First-principles data

r²SCAN run on PdAuBi2 [P-3m1] finished: ρ × λ (worst axis) = 17.0 ×10⁻¹⁶ Ω m²
HSE run on BaCeCl6 [C2/m] finished: calculated minimum direct energy gap = 3.00 eV, calculated energy gap including spin-orbit interaction = 2.90 eV
r2SCAN+U run on Rb2PuO2Cl4 [C2/m] finished: magnitude of e²qQ/h at the O site = 1.70 MHz, highest-frequency O NQR line = 0.510 MHz, Vzz(Cl) = 5.58 ×10²¹ V/m², electric field gradient asymmetry η at the chlorine nucleus = 0.97, magnitude of e²qQ/h at the Cl site = 11.0 MHz, highest-frequency Cl NQR line = 6.32 MHz
r²SCAN run on ThCu2In [P63/mmc] finished: ħω_p (intraband, unscreened) = 3.44 eV, lowest principal unscreened plasma frequency = 3.34 eV, lowest plasmon excitation energy = 13.34 eV, plasmonic quality factor −ε1/ε2 at 633 nm = 0.40, absorptance averaged over the solar spectrum in the opaque limit = 42 %, light transmittance τv of a 10 nm layer = 27 %
r²SCAN run on Cu2ZnO3 [Pmmn] finished: effective mass of electrons = 3.80 m₀
r2SCAN+rVV10 run on ZnBrCl [Cmc21] finished: CB effective mass mn* within the layers = 0.34 m₀, electron DOS mass mde = 0.35 m₀, conduction-band effective DOS at 300 K = 5.3e+18 cm^-3, CB1–CB2 separation = 1.04 eV, hole effective mass = 1.8 m₀, effective hole mass in the layer plane = 1.5 m₀
r2SCAN+U run on ScGaCr2O6 [R3] finished: C15 = -10.3 GPa
r2SCAN+rVV10 run on Cs3Y2BiTe6 [C2/m] finished: mean Bader atomic volume of cesium = 40.1 Å3, mean Bader atomic volume of yttrium = 16.8 Å3, mean Bader atomic volume of bismuth = 26.6 Å3, mean Bader atomic volume of tellurium = 48.8 Å3
r²SCAN run on barium hexafluorostannate (BaSnF6) [R-3m] finished: me* in the ab plane = 0.66 m₀, electron mass parallel to the c-axis = 0.62 m₀
r²SCAN run on Sc2VIr5B2 [P4/mbm] finished: 2p orbital population per B atom (occupied states) = 2.6, mean energy of the filled boron 2p states measured from the Fermi level = -5.63 eV
r²SCAN run on CaYIn2 [P4/mmm] finished: volume-normalized absorption cross section of a small nanosphere in water (400–700 nm) = 15 μm²/μm³, volume-normalized absorption cross section of a small nanosphere in water (700–1350 nm) = 5.8 μm²/μm³
r²SCAN run on SrPt2Sn2 [P4/nmm] finished: mean atomic volume = 23.2 Å3/atom
r²SCAN run on LiBaYO3 [Cmcm] finished: Vzz(Li) = -0.092 ×10²¹ V/m², electric field gradient asymmetry η at the lithium nucleus = 0.07, magnitude of e²qQ/h at the Li site = 0.089 MHz, highest-frequency Li NQR line = 0.045 MHz, Vzz(Ba) = 6.79 ×10²¹ V/m², electric field gradient asymmetry η at the barium nucleus = 0.57
r2SCAN+rVV10 shifted to the HSE06 gap run on ZnInGaTe4 [I-4] finished: calculated absorption onset relative to the band gap = 0.08 eV, threshold energy for direct absorption of 10 per micrometer = 2.54 eV, absorption coefficient at 589 nm from direct transitions = 2.1 per μm, ideal solar cell efficiency η (thickness L = 0.5 μm, direct absorption) = 23.1 %
r2SCAN+rVV10 run on Rb3MgPa3S8 [R-3m] finished: ωp = 0.81 eV, RMS Fermi velocity = 1.19 ×10⁵ m/s, resistivity–mean free path product (ρλ) = 95.3 ×10⁻¹⁶ Ω m², lowest plasma frequency ωp = 0.31 eV, maximum plasma frequency = 0.97 eV, product of resistivity and electron mean free path along the most favourable axis = 66.9 ×10⁻¹⁶ Ω m²
r²SCAN run on LaMg5Ni [Cmcm] finished: shear modulus = 26.9 GPa, modulus of elasticity = 67.7 GPa, Poisson's ratio σ = 0.26, ρ_calc = 3.39 g/cc, bulk modulus of elasticity = 46.5 GPa, universal anisotropy index A^U = 0.99
r²SCAN run on Ti4CSb2 [Pbam] finished: color coordinate L* = 74, redness (a*) = -1, CIELAB b* = 5, metric chroma C*ab = 5
r2SCAN+U run on Cs2RbUF8 [I-4m2] finished: electron DOS mass mde = 31 m₀, conduction-band effective DOS at 300 K = 4.4e+21 cm^-3, separation between the lowest conduction band and the next one of the same spin = 0.00 eV, separation between Ec↑ and Ec↓ = 0.71 eV, m*_DOS,h = 16 m₀, valence-band effective DOS at 300 K = 1.6e+21 cm^-3
r²SCAN run on BaSrPd2P2 [P-3m1] finished: Vzz(Ba) = -10.9 ×10²¹ V/m², electric field gradient asymmetry η at the barium nucleus = 0.00, magnitude of e²qQ/h at the Ba site = 62.3 MHz, highest-frequency Ba NQR line = 31.1 MHz, Vzz(Sr) = -2.97 ×10²¹ V/m², electric field gradient asymmetry η at the strontium nucleus = 0.00
r²SCAN run on MgHfFe4 [F-43m] finished: orbital-resolved DOS at EF for Hf 5d (eV⁻¹ per Hf atom) = 0.99, orbital-resolved DOS at EF for Fe 3d (eV⁻¹ per Fe atom) = 1.26
r2SCAN+rVV10 run on CuInZrTe2Se [Cmcm] finished: mean atomic volume = 25.2 Å3/atom
r²SCAN run on Ni7Pt5 [P2] finished: normalized volume derivative of the magnetic moment, (V/M)(dM/dV) = 0.74, bulk modulus of elasticity = 217 GPa
r²SCAN run on La2Mg3Ag [Pmm2] finished: mean Bader atomic volume of lanthanum = 29.6 Å3, mean Bader atomic volume of magnesium = 20.8 Å3, mean Bader atomic volume of silver = 35.5 Å3
r²SCAN run on Au3Sn2 [Fdd2] finished: 5d orbital population per Au atom (occupied states) = 9.7, mean energy of the filled gold 5d states measured from the Fermi level = -4.79 eV, 5s orbital population per Sn atom (occupied states) = 1.8, mean energy of the filled tin 5s states measured from the Fermi level = -6.87 eV, 5p orbital population per Sn atom (occupied states) = 2.5, mean energy of the filled tin 5p states measured from the Fermi level = -3.82 eV